Computed values

r2SCAN+rVV10 with HSE06 band edges run on Sn(100)/BaO-terminated BaZrO3(001) interface finished: Φ_Bn = 1.33 eV
r2SCAN with HSE06 band edges run on BeTe(001)–Lu interface (remark: this method failed a lab check: a barrier's change between two contacts on one III–V crystal; this method failed a lab check: a barrier's change between two nitrides or other such compounds on Si or Ge) finished: Φ_Bn = 0.896 eV, Φ_Bp = 1.51 eV
r2SCAN+rVV10 with HSE06 band edges run on Ti(0001) on LiYF4(112) (scheelite structure) finished: Φ_Bn = 3.13 eV
r2SCAN with HSE06 band edges run on Pd on BeTe(110) (remark: this method failed a lab check: a barrier's change between two contacts on one III–V crystal; this method failed a lab check: a barrier's change between two nitrides or other such compounds on Si or Ge) finished: Φ_Bn = 1.90 eV, Φ_Bp = 0.508 eV
r2SCAN+rVV10 with HSE06 band edges run on Fm-3m Al(100) on I-42d MgGeAs2(110) (remark: this method failed a lab check: a barrier's change between two metals on one substrate) finished: Φ_Bn = 0.645 eV, Φ_Bp = 0.868 eV
r2SCAN+rVV10 with HSE06 band edges run on CrB(111) [Cmcm]/BeS(100) [F-43m] interface, fit 2 (remark: this method failed a lab check: a barrier's change between two metals on one substrate) finished: Φ_Bn = 2.05 eV, Φ_Bp = 2.02 eV
r2SCAN+rVV10 with HSE06 band edges run on LaGa2(10-12) [P6/mmm]/B4C(010) [Cm] interface (remark: this method failed a lab check: a barrier's change between two metals on one substrate) finished: Φ_Bn = 1.84 eV, Φ_Bp = 1.94 eV
r2SCAN+rVV10 with HSE06 band edges run on Ti(10-10) [P63/mmc]/LuPO4(110) [I41/amd] interface (remark: this method failed a lab check: a barrier's change between two metals on one substrate) finished: Φ_Bn = 2.53 eV, Φ_Bp = 5.76 eV
r2SCAN with HSE06 band edges run on Y3Ge5 on AlGaAs2(001) (remark: this method failed a lab check: a barrier's change between two contacts on one III–V crystal; this method failed a lab check: a barrier's change between two nitrides or other such compounds on Si or Ge) finished: Φ_Bn = 0.543 eV, Φ_Bp = 1.20 eV
r2SCAN+rVV10 with HSE06 band edges run on CrB(111) [Cmcm]/ZnS(110) [F-43m] interface (remark: this method failed a lab check: a barrier's change between two metals on one substrate) finished: Φ_Bn = 0.949 eV, Φ_Bp = 2.45 eV
r2SCAN+rVV10 with HSE06 band edges run on Mo3B2(100) [P4/mbm]/NaMgAs(001) [P4/nmm] interface (remark: this method failed a lab check: a barrier's change between two metals on one substrate) finished: Φ_Bn = 0.134 eV, Φ_Bp = 1.62 eV
r2SCAN with HSE06 band edges run on MoN on InAs(110) (remark: this method failed a lab check: a barrier's change between two contacts on one III–V crystal; this method failed a lab check: a barrier's change between two nitrides or other such compounds on Si or Ge) finished: Φ_Bn = -0.466 eV, Φ_Bp = 0.715 eV
r2SCAN+rVV10 with HSE06 band edges run on Ta2C(0001) [P-3m1]/MgO2H2(0001) [P-3m1] interface, fit 2 (remark: this method failed a lab check: a barrier's change between two metals on one substrate) finished: Φ_Bn = 2.68 eV, Φ_Bp = 3.87 eV
r2SCAN+rVV10 with HSE06 band edges run on Mo2B(101) [I4/mcm]/BAs(110) [F-43m] interface (remark: this method failed a lab check: a barrier's change between two metals on one substrate) finished: Φ_Bn = 1.30 eV, Φ_Bp = 0.458 eV
r2SCAN+rVV10 with HSE06 band edges run on PrH2(111) [Fm-3m]/Sr2ZnN2(110) [I4/mmm] interface (remark: this method failed a lab check: a barrier's change between two metals on one substrate; 4f levels left out) finished: Φ_Bn = 0.00525 eV, Φ_Bp = 1.62 eV
r2SCAN+rVV10 with HSE06 band edges run on HfSiS(001) [P4/nmm]/LiH(100) [Fm-3m] interface (remark: this method failed a lab check: a barrier's change between two metals on one substrate) finished: Φ_Bn = 3.28 eV, Φ_Bp = 0.679 eV
r2SCAN with HSE06 band edges run on Si(111)–TaSi2 interface finished: Φ_Bn = 0.487 eV, Φ_Bp = 0.632 eV [measured: TaSi2 on Si: Schottky barrier for electrons 600 meV (n-type), Schottky barrier for holes 0.715 eV (p-type Si, C-V)]
r2SCAN+rVV10 with HSE06 band edges run on FePt(100) [P4/mmm]/HfO2(001) [P42/nmc] interface (remark: this method failed a lab check: a barrier's change between two metals on one substrate) finished: Φ_Bn = 1.61 eV, Φ_Bp = 4.70 eV
r2SCAN with HSE06 band edges run on BeTe(110)–LaSi2 interface (remark: this method failed a lab check: a barrier's change between two contacts on one III–V crystal; this method failed a lab check: a barrier's change between two nitrides or other such compounds on Si or Ge) finished: Φ_Bn = 1.59 eV, Φ_Bp = 0.819 eV
r2SCAN with HSE06 band edges run on ZnTe(110)–HfB2 interface (remark: this method failed a lab check: a barrier's change between two contacts on one III–V crystal; this method failed a lab check: a barrier's change between two nitrides or other such compounds on Si or Ge) finished: Φ_Bn = 0.659 eV, Φ_Bp = 1.30 eV
r2SCAN+rVV10 with HSE06 band edges run on LiPd(10-10) [P-6m2]/InSe(0001) [R3m] interface (remark: this method failed a lab check: a barrier's change between two metals on one substrate) finished: Φ_Bn = -0.0906 eV, Φ_Bp = 1.21 eV
r2SCAN with hybrid band edges run on GaN with an a-Al0.5Ga0.5O0.91N0.39 overlayer (remark: a learned potential made the glass; this method failed a lab check: barrier for electrons) finished: ΔE_c (Al0.5Ga0.5O0.91N0.39 relative to GaN) = 1.02 eV
r2SCAN with hybrid band edges run on 4H-SiC with an a-AlO0.6N0.6 overlayer (remark: a learned potential made the glass; this method failed a lab check: barrier for electrons) finished: ΔE_c (AlO0.6N0.6 relative to 4H-SiC) = 0.340 eV
r2SCAN+rVV10 with HSE06 band edges run on Co2MnSi(110) [Fm-3m]/MgAl2O4(110) [Fd-3m] interface (remark: this method failed a lab check: a barrier's change between two metals on one substrate) finished: Φ_Bn = 3.07 eV, Φ_Bp = 4.20 eV